Computed values

crystal & symmetry & system & functional & remark & surface energy per unit area [J/m²] \\
\hline
Cd3S2Se(010) surface & Fdd2 & 18.8 Å film & LDA & doubtful: it includes the strain energy of another functional's geometry & 0.5 \\